First-principles data

rev-vdW-DF2 gives the band of the free O-H stretch of hydrogen-bonded OH2 bonded to La (one mode per cell) at the reacting site after the step La-O-H* + Hf(NMe2)4 → La-O-Hf(NMe2)3* + HNMe2 (earlier: LaCp3 binds at O-H and loses Cp as CpH, then H2O replaces the grafted group's Cp with OH, releasing CpH (twice)) on hydroxylated α-cristobalite SiO2(101) (single silanols, 4.9 OH/nm²) (1.6 nm² supercell) (remark: such values missed their lab check in r2SCAN+rVV10; other bonds also changed, which the equation doesn't show; the product may have lower forms) a harmonic normal-mode frequency of 3712 cm^-1.
HISS + transition-state theory with a kT/h prefactor predicts that a threefold-coordinated C atom with one dangling bond and three Si neighbours, near the interface between Al2O3 and 4H-SiC(0001) (0.9 Å into the 4H-SiC from interface 2, the C face, (000-1), of 4H-SiC against Al2O3, total charge +1, reaction: C-H → bare C + H in a nearby bond) (remark: one path at one site in one model; the bonds that change differ from those named; the same calculation in HSE06 missed its lab check) has a log10(k_rev/s⁻¹) with zero-point energy correction at 125 °C of -23.6 and a log10(k_rev/s⁻¹) with zero-point energy correction at 400 °C of -8.4.
RPBE//rev-vdW-DF2 predicts that CCCH2CH2C(O)O* → CCCH2CHC(O)O* + H* on Ir(100) (remark: not checked against measurements) has a reaction energy at infinite separation of the adsorbed species of 0.40 eV.
harmonic transition-state theory on RPBE//rev-vdW-DF2 predicts that the reaction Si2H6* → 2 SiH3* on Si-terminated NbSi2(10-12) precovered with 13.7 Si per nm² (1.53 nm² cell) (remark: the layer has a lower arrangement that the search missed; the reactant is unbound in this method, so this means little) has a lg(k_fwd/s⁻¹) at 200 °C of -0.3, a lg(k_fwd/s⁻¹) at 300 °C of 1.8 and a lg(k_fwd/s⁻¹) at 400 °C of 3.2.
r2SCAN-D4/SMD//B3LYP-D4 gives the aqueous cleavage of the B-O bond of BF2-OSi(OH)3 (a cluster model of borosilicate glass) by HF2⁻ with NH4⁺ (3 extra explicit H2O, [preassociated etchant] = 1 M, associative mechanism) (remark: this method missed its lab check; no saddle was found, so a constrained structure stands in for it) a ΔG‡(TS1) vs. separated reactants (B–F formation + H transfer, 25 °C) of 2.7 kJ/mol and a ΔG‡ for B-O bond cleavage via TS3 measured from the separated reactants at 25 °C of 42.8 kJ/mol.
HSE06 hybrid DFT predicts that Au in an interstitial position in GaN (gallium nitride) (charge 0, spin 1/2, about C1 symmetry, nucleus: Au with 2 N at 1.99 to 2.04 Å and 5 Ga at 2.29 to 2.69 Å, part of the defect, 2.29 Å from the atom with the most spin) (remark: transition-metal guests' couplings missed their lab check) has a ¹⁹⁷Au principal hyperfine coupling constant of smallest magnitude of 9.65 MHz, a ¹⁹⁷Au principal hyperfine coupling constant of intermediate magnitude of 10.2 MHz, a ¹⁹⁷Au principal hyperfine coupling constant of largest magnitude of 12.3 MHz and a ¹⁹⁷Au isotropic hyperfine coupling from core spin polarization of -1.32 MHz.
PBEsol on r2SCAN geometries predicts that the recoil ejection of H2O from the surface of rearranged form of bare monoclinic HfO2(001), then modified (added HCl: 11.4 per nm²) (1.06 nm² cell, 0 K, initial velocity along the outward normal given to the whole H2O unit, which is anchored by 1 O-Hf bond and whose O sits 2.31 Å below the top atom) (remark: not checked against measurements) has an unrelaxed removal energy of neutral H2O (all atoms fixed) of 1.79 eV.
r2SCAN meta-GGA predicts that In replacing Zr in ZrB2 (zirconium diboride) (P6/mmm) (remark: not checked against measurements; may not be converged with the cell's size) has a solution energy of In relative to bulk In and bulk Zr of 5.68 eV.
PBEsol on r2SCAN geometries gives Ir_i diffusion in Ta (tantalum) (P42/mnm) (remark: the same calculation in r2SCAN missed its lab check) a highest transition-state energy, with the substitutional dopant as the zero of energy of 4.52 eV.
ωB97X-D3(BJ) predicts that the gas-phase oxidative addition of H2 to RhH(PF3)3 to form RhH3(PF3)3 has a first reactant's Hirshfeld charge on rhodium of -0.06 e, an interatomic distance of the second reactant's H–H bond involved in the reaction of 0.76 angstrom and a Mayer bond order of the reacting H–H bond in the second reactant of 1.00.
r2SCAN with half a core hole predicts that an O atom (of a hydroxyl; neighbours Ga at 1.88 Å (which has 4 O), Ga at 1.96 Å (5 O); H at 0.982 Å; 0.98 Å from the defect) at interstitial H (charge +1; as a hydroxyl; nearest metals Ga at 2.5 Å, Ga at 2.5 Å, Ga at 2.7 Å, Ga at 2.9 Å and Ga at 3.1 Å) in Ga2O3 (amorphous) (1 eV broadening, energies calibrated against the measured ZnO peak) (remark: such values missed their lab check; a learned potential made the glass) has a leading-edge position of the O K-edge XAS at σ_abs = 0.25 Mb of 534.33 eV, an O K-edge XAS intensity-weighted average energy (IWAE, 528–548 eV) of 540.81 eV, an O K-edge XANES peak energy (peak 1 of 4) of 536.2 eV, an O K-edge absorption peak energy (2nd of 4 peaks) of 539.7 eV, a photon energy at the 3rd of 4 O K-edge absorption maxima of 543.7 eV and an O K-edge XAS peak position (4th of 4 peaks) of 547.1 eV.
RPBE on r2SCAN geometries predicts that Hf impurity in NiSi2 (nickel disilicide) (Fm-3m) (chemical potentials bounded by the elemental phases or spontaneous vacancy formation, competing compounds not considered) (remark: the same calculation in r2SCAN missed its lab check; this route is in doubt) has an activation energy for Ni-vacancy-mediated diffusion at equilibrium under Ni-rich conditions, referenced to the most stable site of 7.05 eV and an activation energy for Ni-vacancy-mediated diffusion at equilibrium under Si-rich conditions, referenced to the most stable site of 4.70 eV.
rev-vdW-DF2 predicts that 3 Ni(CO)4(g) + Al(CH3)3(g) → Ni3Al(s) + 12 CO(g) + 3 CH3(g) (remark: this method missed its lab check, putting depositions too far uphill) has a ΔE_elec of reaction of 12.16 eV, a Gibbs free energy change at 200 °C for gaseous reactants and products each at 1 bar of 4.23 eV, a Gibbs free energy change at 300 °C for gaseous reactants and products each at 1 bar of 2.75 eV and a Gibbs free energy change at 400 °C for gaseous reactants and products each at 1 bar of 1.29 eV.
r2SCAN meta-GGA gives bromine trapped by the aluminum vacancy in AlTiN2 (I41/amd) (Br coordinated by 6 N + 3 Ti + 1 Al, one Ti relocated to an Al site) a smallest ħω of the three localized Br modes in a rigid host lattice of 30 meV, a ħω_2 of Br in the frozen host (ω_1 ≤ ω_2 ≤ ω_3) of 30 meV and a highest vibrational mode energy ħω of Br (host atoms fixed) of 36 meV.
r2SCAN+rVV10 gives the reaction Si-O + NH3 → Si-NH2 + H-O of one molecule with one Si-O bond in amorphous phase of CaMgSi2O6 (at one 1.62 Å bond picked for a low transition state, with the attacked Si bonded to 4 O, and the leaving O to 1 Si, 2 Mg and 1 Ca at angles of 77°, 96° and 147° to the bond, in the product) (remark: a learned potential made the glass; other bonds change too; the attacked bond doesn't fully break) a Bader charge on the attacked Si atom of 3.19 e, a Bader charge q(O) of the leaving atom of -1.47 e, an AIM charge on the nitrogen atom from the reactant molecule of -1.58 e and a net atomic charge of the transferred H from Bader analysis of 0.62 e.
r2SCAN meta-GGA gives Cl on S's site in 2H-MoS2 (P63/mmc) (net spin 0 μB at charge +1 and 1 μB at charge 0) (remark: such energies were too low in their lab check) an E_opt (vertical), electron photoionization to the conduction band from charge 0 of 0.52 eV and a vertical luminescence energy for valence-band hole capture, initial defect charge 0 of 0.47 eV.
rev-vdW-DF2 gives the reaction Si2Cl6* → SiCl2SiCl3* + Cl* on Si-terminated IrSi(011) (axes b < a < c) precovered with 19.1 Ir per nm² (1.57 nm² cell) (remark: this method missed its lab check on clean surfaces' barriers; the surface itself rearranges; the saddle is mainly another motion than the bond's breaking) a forward barrier E_a,fwd, referenced to the adsorbed reactant of 0.13 eV and a transition-state energy referenced to the vapour-phase reactant of -0.73 eV.
DD-RSH-CAM predicts that interstitial Pt in ZrSiO4 (I41/amd) (remark: a lower state may be missing; a charge may not be stable; this method missed its lab check on levels) has a ZPL position for electron capture by a center of charge +2 of 4.01 eV, a lattice reorganization energy λ (e⁻ capture, initial q = +2) of 1.82 eV, a mean phonon energy ħω for electron capture at q = +2 of 74 meV, a lower limit of the Huang-Rhys parameter for electron capture at q = +2 of 24.5, a classical electron capture barrier for charge state +2 of 0.66 eV and an E_em (radiative e⁻ capture, initial charge +2) of 2.19 eV.
r2SCAN+rVV10 on rev-vdW-DF2 geometries gives an ordered monolayer of the amine C8H19N (R-NH2 → RNH2*, R = octyl) on bare Pd(111) (3.81 molecules per nm², 1 per cell) (remark: not checked against measurements; r2SCAN+rVV10's magnetism here may be an artefact) a ΔE_rxn per molecule (vs uncoated surface + gas, negative if favourable) of -1.73 eV and a bare-surface work function Φ_0 of 5.34 eV.
r2SCAN+rVV10 gives HfS2 (P-3m1) with 5.56% Cl substitution for S (1.7×10²¹ cm⁻³) (bulk layered material, neutral dopants in a periodic supercell, r2SCAN+rVV10 lattice constants of the pristine host) (remark: not checked against measurements) a ⟨Δa/a⟩ expected on full cell relaxation of -0.054 %, a Δc/c upon cell relaxation of 0.431 %, a lattice strain ε_⊥c for an unconstrained cell of -0.296 %, a dopant lattice expansion coefficient β = (Δa/a)/N of -0.32 Å³ and a calculated change in E_g due only to the lattice strain from the dopants of -0.001 eV.
r2SCAN meta-GGA predicts that a free-standing (100) slab, 1.1 nm thick, of CuAl2 (copper dialuminide) (I4/mcm) (11-atomic-layer slab with two Al-terminated surfaces, each cleaved 1.09 Å above the underlying Al layer, top side carrying an ordered O adlayer of 3.5 × 10¹⁴ atoms/cm²) (remark: partly reconstructed from the ideal cut) has a DOS at E_F per conductor atom of 0.267 states/(eV atom).
r2SCAN+rVV10 gives GeH4 adsorbed at the bare (110) facet of InP (non-dissociative adsorption, θ = 0.68 nm⁻²) a net charge of the adsorbed species by Bader partitioning of 0.02 e and a vacuum-level change caused by the adsorbate of -0.25 eV.
rev-vdW-DF2//r2SCAN+rVV10 gives the reaction SiH2(g) → SiH2* (addition to dangling bonds; the Si atom bridges the two sites) at two neighbouring top atoms (bare C and bare C) on diamond (111) face with all other surface sites capped by H atoms (surface cell area 0.88 nm²) (remark: r2SCAN+rVV10 missed its lab check on barriers; a lower path may exist; a spin crossing wasn't calculated) an activation energy from the adsorbed state of 0.00 eV and a backward reaction barrier of 1.46 eV.
r2SCAN+rVV10 predicts that Sr-substituted polar orthorhombic ZrO2 with Sr on 3.12% of cation sites, having compensating vacancies on 1.56% and uncompensated vacancies on 3.12% of its O sites (zero pressure, single Zr31SrO61 SQS realization, uniform (no nucleation or domain walls) switching via Pbcm with through-plane O displacement past the cations) (remark: this method missed its lab check; real films switch at far lower fields) has an intrinsic switching field from the maximum slope of the energy path, forward of 13.1 MV/cm and a theoretical intrinsic coercivity from the steepest slope of the polarization-reversal path, backward of 12.6 MV/cm.